Computed values

Rb2AsGeH (space group P2_1/m, no. 11); DFT-r2SCAN; average distance from the Ge site to the atoms in its nearest-neighbour shell 1.639 Å